Computed values

Task: estimate the r2SCAN+U+rVV10 result for Cl4CrIn2 (space group No. 139).
Answer: calculated VBM–CBM gap 0.00 eV

Q: What does r²SCAN give for HfO9Si3Tl2 (space group No. 176)?
A: The calculated VBM–CBM gap is 3.76 eV.

Task: estimate the GW (G₀W₀@r2SCAN) result for BiSbTe2S (space group R3m).
Answer: calculated VBM–CBM gap 0.68 eV

Task: estimate the HSE06 result for Br6Fe2Li (space group No. 15).
Answer: calculated VBM–CBM gap 1.96 eV